Computed values

r2SCAN meta-GGA predicts that Na₃GaCr₂Se₆ [C2/m, monoclinic] has a Ga 4s electron count per atom (filled states) of 1.0, a mean energy of the filled gallium 4s states measured from the valence band edge of -6.72 eV, a Ga 4p electron count per atom (filled states) of 1.7, a Cr 3d electron count per atom (filled states) of 4.7, a mean energy of the filled chromium 3d states measured from the valence band edge of -1.92 eV and a Se 4p electron count per atom (filled states) of 4.8. r2SCAN meta-GGA predicts that Ca₂Pt₁₂Ge₇ [P3̄, trigonal] has a Pt 5d electron count per atom (filled states) of 9.0, a Pt 5d-band center vs. E_F (occupied states) of -3.79 eV, a Ge 4s electron count per atom (filled states) of 1.5, a Ge 4s-band center vs. E_F (occupied states) of -9.80 eV, a Ge 4p electron count per atom (filled states) of 2.9 and a Ge 4p-band center vs. E_F (occupied states) of -4.70 eV. r²SCAN+U predicts that Ce₃HfO₇ [Cmcm, orthorhombic] has a Ce 5d electron count per atom (filled states) of 1.2, a Ce 5d-band center vs. E_F (occupied states) of -4.62 eV, a Ce 4f electron count per atom (filled states) of 1.1, a Ce 4f-band center vs. E_F (occupied states) of -1.00 eV, a Hf 5d electron count per atom (filled states) of 1.7 and a Hf 5d-band center vs. E_F (occupied states) of -4.96 eV. r2SCAN meta-GGA gives PtCu4Au5 [P4/mmm] a Pt 5d electron count per atom (filled states) of 9.2, a Pt 5d-band center vs. E_F (occupied states) of -2.56 eV, a Cu 3d electron count per atom (filled states) of 9.8, a Cu 3d-band center vs. E_F (occupied states) of -2.51 eV, an Au 5d electron count per atom (filled states) of 9.7 and an Au 5d-band center vs. E_F (occupied states) of -4.71 eV. r²SCAN+rVV10 predicts that Cs₂K₃TlBr₆ [C2/m, monoclinic] has a Cs 5p electron count per atom (filled states) of 6.0, a mean energy of the filled cesium 5p states measured from the valence band edge of -6.79 eV, a K 3p electron count per atom (filled states) of 6.0, a mean energy of the filled potassium 3p states measured from the valence band edge of -11.96 eV, a Tl 6s electron count per atom (filled states) of 2.0 and a mean energy of the filled thallium 6s states measured from the valence band edge of -3.32 eV. r²SCAN+rVV10 predicts that C₁₀H₈Br₄N₂Pt [Pc, monoclinic] has a N 2p electron count per atom (filled states) of 3.4, a mean energy of the filled nitrogen 2p states measured from the valence band edge of -5.73 eV, a H 1s electron count per atom (filled states) of 0.7, a mean energy of the filled hydrogen 1s states measured from the valence band edge of -5.90 eV, a Pt 5d electron count per atom (filled states) of 8.1 and a mean energy of the filled platinum 5d states measured from the valence band edge of -3.51 eV. r2SCAN meta-GGA predicts that BaSrYNbO6 [F-43m] has a Ba 5p electron count per atom (filled states) of 5.9, a mean energy of the filled barium 5p states measured from the valence band edge of -10.76 eV, an Y 4d electron count per atom (filled states) of 1.3, a mean energy of the filled yttrium 4d states measured from the valence band edge of -2.43 eV, a Nb 4d electron count per atom (filled states) of 2.5 and a mean energy of the filled niobium 4d states measured from the valence band edge of -3.36 eV. r2SCAN meta-GGA predicts that Sc4MoRu5 [P4/mmm] has a Sc 3d electron count per atom (filled states) of 1.8, a Sc 3d-band center vs. E_F (occupied states) of -1.94 eV, a Mo 4d electron count per atom (filled states) of 5.0, a Mo 4d-band center vs. E_F (occupied states) of -3.45 eV, a Ru 4d electron count per atom (filled states) of 7.5 and a Ru 4d-band center vs. E_F (occupied states) of -2.12 eV. r2SCAN meta-GGA predicts that Mg₂TcO₄ [Imm2, orthorhombic] has a Tc 4d electron count per atom (filled states) of 4.8, a mean energy of the filled technetium 4d states measured from the valence band edge of -3.69 eV, an O 2p electron count per atom (filled states) of 5.2 and a mean energy of the filled oxygen 2p states measured from the valence band edge of -3.88 eV. r2SCAN meta-GGA gives gersdorffite (NiAsS) [P2₁3, cubic] a Ni 3d electron count per atom (filled states) of 8.7, a Ni 3d-band center vs. E_F (occupied states) of -2.70 eV, an As 4s electron count per atom (filled states) of 1.8, an As 4s-band center vs. E_F (occupied states) of -11.28 eV, an As 4p electron count per atom (filled states) of 3.2 and an As 4p-band center vs. E_F (occupied states) of -4.33 eV. r2SCAN meta-GGA gives Sc₃MgCo₈ [R3m, rhombohedral] a Sc 3d electron count per atom (filled states) of 2.0, a Sc 3d-band center vs. E_F (occupied states) of -2.26 eV, a Co 3d electron count per atom (filled states) of 7.8 and a Co 3d-band center vs. E_F (occupied states) of -2.62 eV. r2SCAN meta-GGA predicts that LaScNi₂Ga₂ [P3̄m1, trigonal] has a Ni 3d electron count per atom (filled states) of 8.8, a Ni 3d-band center vs. E_F (occupied states) of -1.81 eV, a Ga 4s electron count per atom (filled states) of 1.3, a Ga 4s-band center vs. E_F (occupied states) of -6.54 eV, a Ga 4p electron count per atom (filled states) of 2.5 and a Ga 4p-band center vs. E_F (occupied states) of -2.26 eV. r2SCAN meta-GGA predicts that Na₂Ni₃Se₄ [Fmmm, orthorhombic] has a Ni 3d electron count per atom (filled states) of 8.8, a mean energy of the filled nickel 3d states measured from the valence band edge of -1.81 eV, a Se 4p electron count per atom (filled states) of 4.7 and a mean energy of the filled selenium 4p states measured from the valence band edge of -3.77 eV. r²SCAN+rVV10 gives Ag(BF₄)₂ [C2/m, monoclinic] an Ag 4d electron count per atom (filled states) of 9.3, a mean energy of the filled silver 4d states measured from the valence band edge of -1.92 eV, a B 2p electron count per atom (filled states) of 0.8, a mean energy of the filled boron 2p states measured from the valence band edge of -5.05 eV, a F 2p electron count per atom (filled states) of 5.5 and a mean energy of the filled fluorine 2p states measured from the valence band edge of -2.88 eV. r²SCAN+rVV10 gives Cs₄SbBr [C2/c, monoclinic] a Cs 5p electron count per atom (filled states) of 6.0, a mean energy of the filled cesium 5p states measured from the valence band edge of -10.00 eV, a Sb 5s electron count per atom (filled states) of 1.8, a mean energy of the filled antimony 5s states measured from the valence band edge of -7.10 eV, a Sb 5p electron count per atom (filled states) of 4.7 and a mean energy of the filled antimony 5p states measured from the valence band edge of -0.29 eV. r2SCAN meta-GGA predicts that TiTaV₄ [F4̄3m, cubic] has a Ti 3d electron count per atom (filled states) of 2.8, a Ti 3d-band center vs. E_F (occupied states) of -0.91 eV, a Ta 5d electron count per atom (filled states) of 4.1, a Ta 5d-band center vs. E_F (occupied states) of -1.29 eV, a V 3d electron count per atom (filled states) of 4.0 and a V 3d-band center vs. E_F (occupied states) of -1.13 eV. r2SCAN meta-GGA gives Ba3Pt7Al2 [R-3m] a Ba 5p electron count per atom (filled states) of 5.9, a Ba 5p-band center vs. E_F (occupied states) of -13.55 eV, a Pt 5d electron count per atom (filled states) of 9.2, a Pt 5d-band center vs. E_F (occupied states) of -3.23 eV, an Al 3p electron count per atom (filled states) of 2.2 and an Al 3p-band center vs. E_F (occupied states) of -4.25 eV. r2SCAN meta-GGA predicts that Ba2PdZn6Ga [R-3m] has a Ba 5p electron count per atom (filled states) of 6.0, a Ba 5p-band center vs. E_F (occupied states) of -14.08 eV, a Pd 4d electron count per atom (filled states) of 9.6, a Pd 4d-band center vs. E_F (occupied states) of -3.47 eV, a Zn 3d electron count per atom (filled states) of 10 and a Zn 3d-band center vs. E_F (occupied states) of -7.47 eV. r2SCAN meta-GGA gives HfTiTaNb [P4mm] a Hf 5d electron count per atom (filled states) of 3.0, a Hf 5d-band center vs. E_F (occupied states) of -1.52 eV, a Ti 3d electron count per atom (filled states) of 2.8, a Ti 3d-band center vs. E_F (occupied states) of -1.15 eV, a Ta 5d electron count per atom (filled states) of 4.0 and a Ta 5d-band center vs. E_F (occupied states) of -1.69 eV. r²SCAN+U predicts that MnCr₂Ti₃(PO₄)₆ [P1, triclinic] has a Mn 3d electron count per atom (filled states) of 5.2, a mean energy of the filled manganese 3d states measured from the valence band edge of -2.37 eV, a Cr 3d electron count per atom (filled states) of 4.3, a mean energy of the filled chromium 3d states measured from the valence band edge of -2.03 eV, a Ti 3d electron count per atom (filled states) of 1.9 and a mean energy of the filled titanium 3d states measured from the valence band edge of -6.44 eV. r2SCAN meta-GGA predicts that IrS2 [Pnma] has an Ir 5d electron count per atom (filled states) of 7.5, a mean energy of the filled iridium 5d states measured from the valence band edge of -3.65 eV, a S 3p electron count per atom (filled states) of 4.3 and a mean energy of the filled sulfur 3p states measured from the valence band edge of -4.72 eV. r2SCAN meta-GGA gives Y2Au7Al12 [P-3] an Y 4d electron count per atom (filled states) of 2.1, an Y 4d-band center vs. E_F (occupied states) of -2.71 eV, an Au 5d electron count per atom (filled states) of 9.5, an Au 5d-band center vs. E_F (occupied states) of -6.12 eV, an Al 3p electron count per atom (filled states) of 2.3 and an Al 3p-band center vs. E_F (occupied states) of -4.00 eV. r2SCAN meta-GGA predicts that CaMgPt₂Ga₄ [Amm2, orthorhombic] has a Pt 5d electron count per atom (filled states) of 9.1, a Pt 5d-band center vs. E_F (occupied states) of -3.82 eV, a Ga 4s electron count per atom (filled states) of 1.2, a Ga 4s-band center vs. E_F (occupied states) of -6.57 eV, a Ga 4p electron count per atom (filled states) of 2.4 and a Ga 4p-band center vs. E_F (occupied states) of -3.39 eV. r2SCAN meta-GGA predicts that TiMnCoPt [F4̄3m, cubic] has a Ti 3d electron count per atom (filled states) of 2.9, a Ti 3d-band center vs. E_F (occupied states) of -2.61 eV, a Mn 3d electron count per atom (filled states) of 5.5, a Mn 3d-band center vs. E_F (occupied states) of -3.10 eV, a Co 3d electron count per atom (filled states) of 7.8 and a Co 3d-band center vs. E_F (occupied states) of -2.42 eV. r2SCAN meta-GGA gives Ni₄Pt₃ [Immm, orthorhombic] a Ni 3d electron count per atom (filled states) of 8.7, a Ni 3d-band center vs. E_F (occupied states) of -2.09 eV, a Pt 5d electron count per atom (filled states) of 9.0 and a Pt 5d-band center vs. E_F (occupied states) of -3.80 eV. r²SCAN+rVV10 gives C₇H₂Cl₃N [P2₁/c, monoclinic] a Cl 3p electron count per atom (filled states) of 5.0 and a mean energy of the filled chlorine 3p states measured from the valence band edge of -2.97 eV. r²SCAN+rVV10 predicts that C₆H₈CoO₄ [P2/c, monoclinic] has an O 2p electron count per atom (filled states) of 4.7 and a mean energy of the filled oxygen 2p states measured from the valence band edge of -4.70 eV. r2SCAN meta-GGA gives CsGd₂F₇ [Cmmm, orthorhombic] a F 2p electron count per atom (filled states) of 5.6 and a mean energy of the filled fluorine 2p states measured from the valence band edge of -1.49 eV. r2SCAN meta-GGA gives FeNi6Cu [P-6m2] a Fe 3d electron count per atom (filled states) of 6.6, a Fe 3d-band center vs. E_F (occupied states) of -3.60 eV, a Ni 3d electron count per atom (filled states) of 8.8, a Ni 3d-band center vs. E_F (occupied states) of -2.27 eV, a Cu 3d electron count per atom (filled states) of 9.7 and a Cu 3d-band center vs. E_F (occupied states) of -3.02 eV. r²SCAN+rVV10 predicts that Cu₃P₂S₈ [P3̄m1, trigonal] has a Cu 3d electron count per atom (filled states) of 9.5, a Cu 3d-band center vs. E_F (occupied states) of -3.01 eV, a P 3p electron count per atom (filled states) of 2.8, a S 3p electron count per atom (filled states) of 4.5 and a S 3p-band center vs. E_F (occupied states) of -3.61 eV. r2SCAN meta-GGA gives Y₂V₂Ge₂C [I4/mmm, tetragonal] a Ge 4p electron count per atom (filled states) of 3.2, a Ge 4p-band center vs. E_F (occupied states) of -2.68 eV, a C 2p electron count per atom (filled states) of 3.3 and a C 2p-band center vs. E_F (occupied states) of -3.82 eV. r2SCAN meta-GGA predicts that Sc₃Zn₃N [Fd3̄m, cubic] has a Sc 3d electron count per atom (filled states) of 1.9, a Sc 3d-band center vs. E_F (occupied states) of -1.96 eV, a Zn 3d electron count per atom (filled states) of 9.9, a Zn 3d-band center vs. E_F (occupied states) of -7.28 eV, a N 2p electron count per atom (filled states) of 4.3 and a N 2p-band center vs. E_F (occupied states) of -4.00 eV.